Computed values

monoclinic Ga2In5P4As3 (Cm, #8), S substitutional on P (site 3 of 4), 1 out of 12 | DFT-HSE06 | computed largest gap near EF 0.280 eV | computed energy gap between occupied and unoccupied states 0.000 eV
orthorhombic magnesium tetraboride (MgB4) (Pnma, #62) | SCAN+rVV10 | computed largest gap near EF 0.445 eV | computed energy gap between occupied and unoccupied states 0.445 eV